Simulation summary

| Crystal | Functional | Remark | Reaction threshold energy from thermochemistry at 0 K [eV] |
|---|---|---|---|
| the gas-phase dissociative ionization e⁻ + Si(nBu)F3 → Si(nBu)F2⁺ + F + 2 e⁻ | ωB97M-V//ωB97X-D3(BJ) | not checked against measurements | 13.91 |